[DFT (PBEsol)] K₂NaTaNb₂O₉ in Pm: excess enthalpy over a mechanical mixture of Amm2 K₃TaNb₂O₉ and Amm2 Na₃TaNb₂O₉ = 0.669 meV/atom